r2SCAN run on Ca3Au7Sn3 (P6_3/m) finished: mean Bader charge on calcium atoms = 1.44 e, mean Bader charge on gold atoms = -0.77 e, mean Bader charge on tin atoms = 0.34 e